DFT results

With r2SCAN meta-GGA, we obtain for LaMnSi<sub>2</sub> (space group P2<sub>1</sub>/m, monoclinic) a principal component of the electric field gradient at the lanthanum site of 4.01 ×10²¹ V/m², an asymmetry parameter of the electric field gradient at La of 0.92, a La quadrupolar coupling constant C<sub>Q</sub> (absolute value) of 20.0 MHz, a highest La NQR frequency of 3.88 MHz, a principal component of the electric field gradient at the manganese site of -4.01 ×10²¹ V/m² and an asymmetry parameter of the electric field gradient at Mn of 0.37.
With r²SCAN+rVV10, we obtain for Er(OH)<sub>2</sub>Cl (space group P2<sub>1</sub>/m, monoclinic) a principal component of the electric field gradient at the chlorine site of -4.98 ×10²¹ V/m², an asymmetry parameter of the electric field gradient at Cl of 0.52, a Cl quadrupolar coupling constant C<sub>Q</sub> (absolute value) of 9.83 MHz and a highest Cl NQR frequency of 5.13 MHz.
Calculations on C<sub>18</sub>H<sub>12</sub>ClN<sub>2</sub>O<sub>2</sub>Rh (space group P-1, triclinic) with r²SCAN+rVV10 yield a principal component of the electric field gradient at the rhodium site of -12.9 ×10²¹ V/m², an asymmetry parameter of the electric field gradient at Rh of 0.28, a principal component of the electric field gradient at the chlorine site of 14.2 ×10²¹ V/m², an asymmetry parameter of the electric field gradient at Cl of 0.29, a Cl quadrupolar coupling constant C<sub>Q</sub> (absolute value) of 28.0 MHz and a highest Cl NQR frequency of 14.2 MHz.
With r2SCAN meta-GGA, we obtain for Ca<sub>2</sub>MgTcO<sub>6</sub> (space group P2<sub>1</sub>/c, monoclinic) a principal component of the electric field gradient at the calcium site of -2.11 ×10²¹ V/m², an asymmetry parameter of the electric field gradient at Ca of 0.04, a Ca quadrupolar coupling constant C<sub>Q</sub> (absolute value) of 2.09 MHz, a highest Ca NQR frequency of 0.447 MHz, a principal component of the electric field gradient at the magnesium site of 0.83 ×10²¹ V/m² and an asymmetry parameter of the electric field gradient at Mg of 0.28.
Calculations on SrCaPCl (space group P3m1, trigonal) with r²SCAN+rVV10 yield a principal component of the electric field gradient at the strontium site of 1.79 ×10²¹ V/m², an asymmetry parameter of the electric field gradient at Sr of 0.00, a Sr quadrupolar coupling constant C<sub>Q</sub> (absolute value) of 13.2 MHz, a highest Sr NQR frequency of 2.20 MHz, a principal component of the electric field gradient at the calcium site of 0.96 ×10²¹ V/m² and an asymmetry parameter of the electric field gradient at Ca of 0.00.
Calculations on DyOs<sub>2</sub>Si<sub>2</sub> (space group I4/mmm, tetragonal) with r2SCAN meta-GGA yield a principal component of the electric field gradient at the silicon site of 1.60 ×10²¹ V/m² and an asymmetry parameter of the electric field gradient at Si of 0.00.
With r²SCAN+rVV10, we obtain for Ba<sub>2</sub>Pd<sub>5</sub>Bi<sub>3</sub> (space group Ibam, orthorhombic) a principal component of the electric field gradient at the barium site of -1.19 ×10²¹ V/m², an asymmetry parameter of the electric field gradient at Ba of 0.81, a Ba quadrupolar coupling constant C<sub>Q</sub> (absolute value) of 6.80 MHz and a highest Ba NQR frequency of 3.75 MHz.
With r²SCAN+rVV10, we obtain for C<sub>10</sub>H<sub>8</sub>N<sub>6</sub>Se<sub>2</sub>Zn (space group C2/c, monoclinic) a principal component of the electric field gradient at the zinc site of -3.07 ×10²¹ V/m², an asymmetry parameter of the electric field gradient at Zn of 0.99, a Zn quadrupolar coupling constant C<sub>Q</sub> (absolute value) of 9.06 MHz, a highest Zn NQR frequency of 2.40 MHz, a principal component of the electric field gradient at the selenium site of 54.8 ×10²¹ V/m² and an asymmetry parameter of the electric field gradient at Se of 0.02.
Calculations on ordered Ta<sub>0.5</sub>Nb<sub>1.5</sub>Ru<sub>3</sub> (space group P2<sub>1</sub>/m, monoclinic) with r2SCAN meta-GGA yield a principal component of the electric field gradient at the tantalum site of -5.83 ×10²¹ V/m², an asymmetry parameter of the electric field gradient at Ta of 0.48, a Ta quadrupolar coupling constant C<sub>Q</sub> (absolute value) of 447 MHz and a highest Ta NQR frequency of 93.5 MHz.
Calculations on TlPb<sub>2</sub>MnCl<sub>8</sub> (space group P2/m, monoclinic) with r²SCAN+U+rVV10 yield a principal component of the electric field gradient at the thallium site of 9.12 ×10²¹ V/m², an asymmetry parameter of the electric field gradient at Tl of 0.25, a principal component of the electric field gradient at the lead site of -3.71 ×10²¹ V/m², an asymmetry parameter of the electric field gradient at Pb of 0.62, a principal component of the electric field gradient at the manganese site of -0.83 ×10²¹ V/m² and an asymmetry parameter of the electric field gradient at Mn of 0.85.
With r²SCAN+rVV10, we obtain for NaAgInCl6 (space group P312) a principal component of the electric field gradient at the sodium site of -0.04 ×10²¹ V/m², an asymmetry parameter of the electric field gradient at Na of 0.00, a Na quadrupolar coupling constant C<sub>Q</sub> (absolute value) of 0.103 MHz, a highest Na NQR frequency of 0.052 MHz, a principal component of the electric field gradient at the silver site of -0.21 ×10²¹ V/m² and an asymmetry parameter of the electric field gradient at Ag of 0.00.
With r2SCAN meta-GGA, we obtain for Mg<sub>2</sub>Pd<sub>9</sub>Te (space group P4/mmm, tetragonal) a principal component of the electric field gradient at the magnesium site of 0.13 ×10²¹ V/m², an asymmetry parameter of the electric field gradient at Mg of 0.00, a Mg quadrupolar coupling constant C<sub>Q</sub> (absolute value) of 0.639 MHz, a highest Mg NQR frequency of 0.192 MHz, a principal component of the electric field gradient at the tellurium site of 7.56 ×10²¹ V/m² and an asymmetry parameter of the electric field gradient at Te of 0.00.
Calculations on CrCo<sub>2</sub>Ni<sub>5</sub> (space group Pbam, orthorhombic) with r2SCAN meta-GGA yield a principal component of the electric field gradient at the chromium site of 1.02 ×10²¹ V/m², an asymmetry parameter of the electric field gradient at Cr of 0.57, a Cr quadrupolar coupling constant C<sub>Q</sub> (absolute value) of 3.70 MHz, a highest Cr NQR frequency of 1.95 MHz, a principal component of the electric field gradient at the cobalt site of 4.68 ×10²¹ V/m² and an asymmetry parameter of the electric field gradient at Co of 0.31.
Calculations on Ca<sub>3</sub>Pt<sub>4</sub>Ga<sub>4</sub> (space group I-43m, cubic) with r2SCAN meta-GGA yield a principal component of the electric field gradient at the calcium site of -6.08 ×10²¹ V/m², an asymmetry parameter of the electric field gradient at Ca of 0.00, a Ca quadrupolar coupling constant C<sub>Q</sub> (absolute value) of 6.00 MHz, a highest Ca NQR frequency of 1.28 MHz, a principal component of the electric field gradient at the gallium site of -11.5 ×10²¹ V/m² and an asymmetry parameter of the electric field gradient at Ga of 0.00.
Calculations on Ba<sub>2</sub>Ag<sub>4</sub>In<sub>3</sub>Sn (space group P-4m2, tetragonal) with r2SCAN meta-GGA yield a principal component of the electric field gradient at the barium site of 1.38 ×10²¹ V/m², an asymmetry parameter of the electric field gradient at Ba of 0.91, a Ba quadrupolar coupling constant C<sub>Q</sub> (absolute value) of 7.88 MHz, a highest Ba NQR frequency of 4.45 MHz, a principal component of the electric field gradient at the tin site of -14.1 ×10²¹ V/m² and an asymmetry parameter of the electric field gradient at Sn of 0.00.
With r²SCAN+rVV10, we obtain for Rb<sub>3</sub>AgTe<sub>2</sub> (space group R-3c, rhombohedral) a principal component of the electric field gradient at the tellurium site of 22.5 ×10²¹ V/m² and an asymmetry parameter of the electric field gradient at Te of 0.00.
With r2SCAN meta-GGA, we obtain for Ag<sub>2</sub>NiO<sub>2</sub> (space group C2/m, monoclinic) a principal component of the electric field gradient at the oxygen site of 2.33 ×10²¹ V/m², an asymmetry parameter of the electric field gradient at O of 0.33, an O quadrupolar coupling constant C<sub>Q</sub> (absolute value) of 1.44 MHz and a highest O NQR frequency of 0.424 MHz.
Calculations on FeCH<sub>3</sub>PO<sub>3</sub>·H<sub>2</sub>O (space group P2<sub>1</sub>, monoclinic) with r²SCAN+rVV10 yield a principal component of the electric field gradient at the iron site of 16.4 ×10²¹ V/m², an asymmetry parameter of the electric field gradient at Fe of 0.23, a principal component of the electric field gradient at the carbon site of 0.107 ×10²¹ V/m², an asymmetry parameter of the electric field gradient at C of 1, a principal component of the electric field gradient at the phosphorus site of -3.04 ×10²¹ V/m² and an asymmetry parameter of the electric field gradient at P of 0.81.
Calculations on AcRuO<sub>4</sub>Cl (space group C2/m, monoclinic) with r2SCAN meta-GGA yield a principal component of the electric field gradient at the actinium site of 7.08 ×10²¹ V/m², an asymmetry parameter of the electric field gradient at Ac of 0.22, a principal component of the electric field gradient at the ruthenium site of 1.62 ×10²¹ V/m², an asymmetry parameter of the electric field gradient at Ru of 0.52, a Ru quadrupolar coupling constant C<sub>Q</sub> (absolute value) of 18.0 MHz and a highest Ru NQR frequency of 5.16 MHz.
With r²SCAN+rVV10, we obtain for C<sub>27</sub>H<sub>27</sub>NO<sub>4</sub> (space group P1, triclinic) a principal component of the electric field gradient at the nitrogen site of -8.08 ×10²¹ V/m², an asymmetry parameter of the electric field gradient at N of 0.19, a N quadrupolar coupling constant C<sub>Q</sub> (absolute value) of 3.99 MHz and a highest N NQR frequency of 3.19 MHz.
Calculations on ordered CuInTe<sub>1.5</sub>S<sub>0.5</sub> (space group C2, monoclinic) with r²SCAN+rVV10 yield a principal component of the electric field gradient at the copper site of -2.24 ×10²¹ V/m², an asymmetry parameter of the electric field gradient at Cu of 0.43, a Cu quadrupolar coupling constant C<sub>Q</sub> (absolute value) of 11.9 MHz, a highest Cu NQR frequency of 6.14 MHz, a principal component of the electric field gradient at the indium site of -2.03 ×10²¹ V/m² and an asymmetry parameter of the electric field gradient at In of 0.09.
Calculations on Yb2Pd(BO3)2 (space group P-1) with r2SCAN meta-GGA yield a principal component of the electric field gradient at the boron site of 2.74 ×10²¹ V/m², an asymmetry parameter of the electric field gradient at B of 0.15, a B quadrupolar coupling constant C<sub>Q</sub> (absolute value) of 2.69 MHz and a highest B NQR frequency of 1.35 MHz.
Calculations on La<sub>2</sub>Zn<sub>3</sub>Ge (space group Fmmm, orthorhombic) with r2SCAN meta-GGA yield a principal component of the electric field gradient at the germanium site of -2.59 ×10²¹ V/m², an asymmetry parameter of the electric field gradient at Ge of 0.11, a Ge quadrupolar coupling constant C<sub>Q</sub> (absolute value) of 12.3 MHz and a highest Ge NQR frequency of 2.05 MHz.
With r2SCAN meta-GGA, we obtain for Sc2Mn3Ni (space group C2/m) a principal component of the electric field gradient at the scandium site of -1.32 ×10²¹ V/m², an asymmetry parameter of the electric field gradient at Sc of 0.28, a Sc quadrupolar coupling constant C<sub>Q</sub> (absolute value) of 7.05 MHz, a highest Sc NQR frequency of 1.50 MHz, a principal component of the electric field gradient at the nickel site of 1.88 ×10²¹ V/m² and an asymmetry parameter of the electric field gradient at Ni of 0.83.
Calculations on KHfS3 (space group C2/c) with r²SCAN+rVV10 yield a principal component of the electric field gradient at the potassium site of -1.28 ×10²¹ V/m², an asymmetry parameter of the electric field gradient at K of 0.76, a K quadrupolar coupling constant C<sub>Q</sub> (absolute value) of 1.87 MHz and a highest K NQR frequency of 1.02 MHz.
With r2SCAN meta-GGA, we obtain for SrPdGeSi<sub>2</sub> (space group I4mm, tetragonal) a principal component of the electric field gradient at the silicon site of 4.57 ×10²¹ V/m² and an asymmetry parameter of the electric field gradient at Si of 0.38.
With r²SCAN+U, we obtain for LiV2O4 (space group R-3m) a principal component of the electric field gradient at the lithium site of -0.01 ×10²¹ V/m².
Calculations on C<sub>6</sub>H<sub>20</sub>N<sub>4</sub>Si (space group P-1, triclinic) with r²SCAN+rVV10 yield a principal component of the electric field gradient at the silicon site of -2.27 ×10²¹ V/m² and an asymmetry parameter of the electric field gradient at Si of 0.29.
Calculations on Cs3NaPu2I9 (space group C2/m) with r²SCAN+U yield a principal component of the electric field gradient at the sodium site of -0.20 ×10²¹ V/m², an asymmetry parameter of the electric field gradient at Na of 0.16, a Na quadrupolar coupling constant C<sub>Q</sub> (absolute value) of 0.494 MHz and a highest Na NQR frequency of 0.248 MHz.
Calculations on Ca<sub>3</sub>AlSb<sub>3</sub> (space group Pnma, orthorhombic) with r²SCAN+rVV10 yield a principal component of the electric field gradient at the aluminum site of -0.191 ×10²¹ V/m², an asymmetry parameter of the electric field gradient at Al of 0.98, an Al quadrupolar coupling constant C<sub>Q</sub> (absolute value) of 0.678 MHz and a highest Al NQR frequency of 0.180 MHz.
With r²SCAN+rVV10, we obtain for C<sub>16</sub>H<sub>13</sub>CuIN<sub>2</sub>P (space group P-1, triclinic) a principal component of the electric field gradient at the iodine site of 23.8 ×10²¹ V/m², an asymmetry parameter of the electric field gradient at I of 0.21, an I quadrupolar coupling constant C<sub>Q</sub> (absolute value) of 395 MHz and a highest I NQR frequency of 118 MHz.
Calculations on Zr<sub>2</sub>Cu<sub>2</sub>In (space group P4<sub>2</sub>/mnm, tetragonal) with r2SCAN meta-GGA yield a principal component of the electric field gradient at the copper site of 3.01 ×10²¹ V/m², an asymmetry parameter of the electric field gradient at Cu of 0.82, a Cu quadrupolar coupling constant C<sub>Q</sub> (absolute value) of 16.0 MHz, a highest Cu NQR frequency of 8.84 MHz, a principal component of the electric field gradient at the indium site of 8.94 ×10²¹ V/m² and an asymmetry parameter of the electric field gradient at In of 0.00.